First-principles data

Compound	Symmetry	System	Theory	Remark	Formation enthalpy [eV]
Ta2Pt9Ag	P4/mmm, #123	neutral V_Pt center (site 2 of 4), 24-site supercell, all Δμ = 0 relative to the elemental phases	r2SCAN-L	doubtful: it includes the strain energy of another functional's geometry	1.7
CeCr2CSi2	P4/mmm, #123	neutral Cr_Si center, 24-site supercell, all Δμ = 0 relative to the elemental phases	DFT-r2SCAN	-	2.4
In3AlP4	R-3m, #166	neutral V_P center (next to 3 Al and 3 In), 32-site supercell, all Δμ = 0 relative to the elemental phases	r2SCAN+SOC	doubtful: it includes the strain energy of another functional's geometry	0.1
Hg7STe6	I-4m2	neutral Hg vacancy (site 1 of 4), 28-atom cell, from the pure elements	r2SCAN+rVV10	doubtful: it includes the strain energy of another functional's geometry	1.8
MgZrTa2O8	P2	neutral O vacancy (site 4 of 4), 24-atom cell, from the pure elements	DFT-r2SCAN	-	6.4
CaCo2As2	I4/mmm, #139	neutral V_As center, 25-site supercell, all Δμ = 0 relative to the elemental phases	SevenNet-l3i5 (machine-learned potential)	-	2.5
Zr4IrGa	P4/mcc, #124	neutral Zr_Ir center, 24-site supercell, all Δμ = 0 relative to the elemental phases	rev-vdW-DF2	doubtful: it includes the strain energy of another functional's geometry	2.8
Cd5ZnS2Se4	P31m, #157	neutral V_Se center (site 1 of 2), 36-site supercell, all Δμ = 0 relative to the elemental phases	WC	doubtful: it includes the strain energy of another functional's geometry	3.1
Ga4Al4As7Sb	Cm, #8	neutral V_As center (site 7 of 7), 32-site supercell, all Δμ = 0 relative to the elemental phases	DFT-PBEsol	-	3.3
Au4CuGa2	Pbam, #55	neutral Ga_Cu center, 28-site supercell, all Δμ = 0 relative to the elemental phases	DFT-r2SCAN	-	-0.1
Zr2Co2Al	Immm, #71	neutral B_i center, 30-site supercell, all Δμ = 0 relative to the elemental phases	DFT-r2SCAN	-	-0.2
Ag2TeS2Se	Cc, #9	neutral S_Se center, 48-site supercell, all Δμ = 0 relative to the elemental phases	DFT-PBEsol	-	-0.1
Ga5Al3P2As6	Pm, #6	neutral P_Al center (site 3 of 3), 32-site supercell, all Δμ = 0 relative to the elemental phases	r2SCAN+D3(BJ)	doubtful: it includes the strain energy of another functional's geometry	3.1
Pb7SSe2Te4	P1	neutral Pb vacancy (site 1 of 7), 28-atom cell, from the pure elements	DFT-r2SCAN	doubtful: it includes the strain energy of another functional's geometry	1.9
zinc-blende LiCl	-	neutral V_Li center, 54-site supercell, μ_Cl at the Cl-rich limit	PET-OMat-S (machine-learned potential)	-	-0.2
Mg2MnNi3	P63/mmc	neutral Mn-on-Ni antisite, 36-atom cell, from the pure elements	PET-OMat-S (machine-learned potential)	-	0.9
BaCaBiBr	R-3m, #166	neutral V_Ca center, 32-site supercell, all Δμ = 0 relative to the elemental phases	PET-OMat-S (machine-learned potential)	-	3.2
Sc2S	P63mc	neutral Sc vacancy (site 2 of 2), 24-atom cell, Sc-rich	SevenNet-l3i5 (machine-learned potential)	-	2.2
In2GaAl4As7	R3m, #160	neutral Ga_i center, 42-site supercell, all Δμ = 0 relative to the elemental phases	DFT-r2SCAN	doubtful	3.1
V4AuCuC2	P-6m2, #187	neutral Vac_V center (site 2 of 2), 32-site supercell, all Δμ = 0 relative to the elemental phases	DFT-HSE06	doubtful: it includes the strain energy of another functional's geometry	3.7
AlGeTe3	-	neutral V_Al center in a sheet, 40-site supercell, all Δμ = 0 relative to the elemental phases	mBEEF	doubtful: it includes the strain energy of another functional's geometry	3.6
ZrTaC2	C2/m, #12	neutral V_Ta center, 32-site supercell, all Δμ = 0 relative to the elemental phases	PET-OMat-S (machine-learned potential)	-	5.8
TiCu3S4	I-42m, #121	neutral V_Ti center, 32-site supercell, all Δμ = 0 relative to the elemental phases	optPBE-vdW	doubtful: it includes the strain energy of another functional's geometry	5.4
YInAl2N4	I-4	neutral Y vacancy, 40-atom cell, from the pure elements	r2SCAN+rVV10	-	8.8